a 6-layer stack of BN in Ab Bc Ca Bc Ab Bc stacking (site order: bottom to top, uppercase = anion) was studied in optB86b-vdW (remark: not checked against measurements), where its site-averaged electrostatic potential difference φ_2 − φ_1 (layers indexed bottom to top) equals 163.2 mV, its site-averaged electrostatic potential difference φ_3 − φ_2 (layers indexed bottom to top) equals 141.2 mV, its site-averaged electrostatic potential difference φ_4 − φ_3 (layers indexed bottom to top) equals -140.2 mV, its site-averaged electrostatic potential difference φ_5 − φ_4 (layers indexed bottom to top) equals -141.8 mV and its site-averaged electrostatic potential difference φ_6 − φ_5 (layers indexed bottom to top) equals 112.5 mV.
MoS$_{2}$, 6 layers, AbA CaC AbA BcB CaC AbA stacking (site order: bottom to top, uppercase = anion) was studied in HSE06 on r²SCAN+rVV10 geometries (remark: not checked against measurements), where its site-averaged electrostatic potential difference φ_2 − φ_1 (layers indexed bottom to top) equals 56.0 mV, its site-averaged electrostatic potential difference φ_3 − φ_2 (layers indexed bottom to top) equals -50.5 mV, its site-averaged electrostatic potential difference φ_4 − φ_3 (layers indexed bottom to top) equals -51.8 mV, its site-averaged electrostatic potential difference φ_5 − φ_4 (layers indexed bottom to top) equals -51.7 mV and its site-averaged electrostatic potential difference φ_6 − φ_5 (layers indexed bottom to top) equals -56.7 mV.